First-principles data

crystal & symmetry & case & functional & remark & result \\
\hline
hexafluoroacetylacetone (enol) adsorbed on diamond(100)-(2×1), with one H on each dimer atom & - & coverage 0.99 per nm², intact & rev-vdW-DF2//r2SCAN+rVV10 & not checked against measurements & E_ads (negative for stable adsorption) -0.43 eV \\
gas-phase Ni(CO)3(PF3) fragmentation yielding Ni(CO)3 and PF3 & - & - & r2SCAN-D4//ωB97X-D3(BJ) & not checked against measurements & bond dissociation energy at 0 K 1.33 eV \\
wurtzite BeO & P6_3mc, No. 186 & P_{Be} defect & r2SCAN with HSE06 band edges & the host's gap may be too narrow & ε(+/0) − Ev 5.72 eV; Ec − ε(+/0) 3.84 eV; ε(0/−) − Ev 6.00 eV; Ec − ε(0/−) 3.57 eV; ε(−/2−) − Ev 6.88 eV; Ec − ε(−/2−) 2.68 eV \\
B1 ZrN & - & - & r2SCAN with spin–orbit coupling + Boltzmann transport & the same calculation in r2SCAN missed its lab check; the phonons aren't converged & electron mean free path λ at 295 K, from the ρλ product and the phonon-limited resistivity 4.69 nm; electronic mean free path at 295 K, weighted by contribution to the current 4.85 nm \\
amorphous In-Ga-Zn oxide (In:Ga:Zn = 1:3:2) & - & Ga atom (bonded to 4 O at 1.81 to 1.91 Å), defect-free, quenched sample 3 & LAK on r2SCAN geometries & such values missed their lab check; a learned potential made the glass & gallium-71 quadrupolar coupling C_Q 17.9 MHz \\
substitutional P at a lattice site 0.8 Å below the stepped Ru(10-15) surface & - & - & r2SCAN+rVV10 on rescaled rev-vdW-DF2 geometries & the same calculation in rev-vdW-DF2 missed its lab check on pure metals & substitution energy E_sub with PH3 gas minus 3/2 H2 as the P reservoir and solid Ru as the Ru reservoir -1.49 eV; segregation energy E_seg with respect to the same type of site at a depth of 3.9 Å (negative if this site is favoured) -1.85 eV \\
gas-phase ion-pair dissociation e⁻ + IrO2I → IrOI⁺ + O⁻ + e⁻ & - & - & CCSD(T)//ωB97X-D3(BJ) & not checked against measurements; some of this molecule's thresholds have a large triples correction; a ground state's spin is unsure & thermodynamic threshold energy at 0 K 13.24 eV \\
gas-phase reaction Ru(EtCp)(dmpd) + Si(NH2)4 → Ru(NHSi(NH2)3)(EtCp) + Hdmpd & - & second reactant: a molecular model of an amino group; surface modeled: silicon nitride; Hdmpd: 2,4-dimethyl-1,3-pentadiene, dmpd: 2,4-dimethylpentadienyl & ωB97M-V//ωB97X-D3(BJ) & not checked against measurements; the saddle lies below the separated products & activation enthalpy at 298 K relative to the separated reactants on the singlet surface 107.0 kJ mol⁻¹ \\
SrZnSb2 & Pnma & r2SCAN structure, axes b < c < a & LAK + Boltzmann transport with a constant mean free path & the same calculation in r2SCAN missed its lab check; without dispersion, so weakly bound layers or chains may lie too far apart; its Fermi surface is small, so slight doping could change this greatly & low-field ordinary Hall constant at 295 K for a field applied along the a direction (positive if hole-like) 670 ×10⁻¹⁰ m³/C; ordinary RH (B ∥ b, B → 0, 295 K) 108 ×10⁻¹⁰ m³/C; RH (ordinary, B → 0, B ∥ c, T = 295 K, negative if electron-like) 87.1 ×10⁻¹⁰ m³/C; orientation-averaged normal Hall coefficient at 295 K (low field, negative for n-type conduction) 288 ×10⁻¹⁰ m³/C \\
c-BN & - & Zr_{B} defect, charge +1, no free-carrier scattering, 1e20 defects/cm³ & PBEsol (partly with r2SCAN force constants) + T-matrix and Boltzmann transport & the same calculation in r2SCAN missed its lab check on dopants that give free carriers; the defect's scattering is probably a little low; from a small supercell, whose images affect the defect strongly & avg. phonon-defect scattering rate (ΔIFC only, f = 3 THz) 1.9 ns⁻¹; avg. phonon-defect scattering rate (ΔIFC only, f = 4 THz) 7.2 ns⁻¹; avg. phonon-defect scattering rate (ΔIFC only, f = 6 THz) 78 ns⁻¹; avg. phonon-defect scattering rate (ΔIFC only, f = 8 THz) 510 ns⁻¹; avg. phonon-defect scattering rate (ΔIFC only, f = 12 THz) 190 ns⁻¹; avg. phonon-defect scattering rate (ΔIFC only, f = 16 THz) 130 ns⁻¹ \\
CH3CH2CH2CH adsorbed on the Co(0001) surface & - & - & optB88-vdW//rev-vdW-DF2 & the same calculation in rev-vdW-DF2 missed its lab check & ΔE_form (ref. CH4(g) and H2(g)) 2.49 eV \\
Heusler Ni2HfAl & - & - & RPBE + Boltzmann transport & the same calculation in r2SCAN missed its lab check; the mean free path is too short for Boltzmann transport to be reliable & resistivity due to electron-phonon scattering at 295 K 36.2 uOhm cm; resistivity due to electron-phonon scattering at 373 K 46.1 uOhm cm; resistivity due to electron-phonon scattering at 673 K 81.9 uOhm cm \\
In-Ga-Zn oxide (amorphous, 1:1:4 metal atomic ratio) & - & H atom (of a hydroxyl; nearest O at 0.984 and 1.85 Å; its O has Zn at 2.02 Å (which has 4 O), Zn at 2.14 Å (3 O), In at 2.16 Å (5 O)) at interstitial H (charge -1; as a hydroxyl; nearest metals Ga at 2.5 Å, Zn at 2.6 Å, Zn at 2.6 Å, In at 2.6 Å and Zn at 2.7 Å) & LAK on r2SCAN geometries & such values missed their lab check, which had only other elements; a learned potential made the glass; it may ionize in a larger cell; metals trap two of the electrons, and in HSE06 such forms are almost never as stable as charge +1 & ²H C_Q 0.233 MHz; η (EFG) 0.03 \\
a free-standing (110) film of 12 cation layers cut from anatase (I41/amd) TiO2 & - & bare & r2SCAN+rVV10 & the same calculation in HSE06 missed its lab check; the k-mesh can miss a band edge & bulk-referenced ionization potential (average of the two surfaces) 7.29 eV \\
amorphous In-Ga-Zn oxide (In:Ga:Zn = 4:1:1) & - & In atom (bonded to 6 O; 2.97 Å from the defect) at interstitial H (charge -1; as a hydroxyl; nearest metals In at 2.5 Å, Zn at 2.6 Å, In at 2.7 Å, In at 2.7 Å and In at 3.0 Å) & DFT-r2SCAN & such values missed their lab check, which had only other elements; a learned potential made the glass; it may ionize in a larger cell; metals trap two of the electrons, and in HSE06 such forms are almost never as stable as charge +1 & quadrupole coupling constant C_Q of ¹¹⁵In -119 MHz; η (EFG) 0.80 \\
surface reaction Al(CH3CH(CH2)CH3)Cl(ads) → AlCl(ads) + CH3CH(CH2)CH3(ads) on Al3Sc(111) with Al/Sc termination & - & - & RPBE//rev-vdW-DF2 & this method puts whole depositions too far uphill & reaction energy for separately adsorbed reactants and products 0.41 eV \\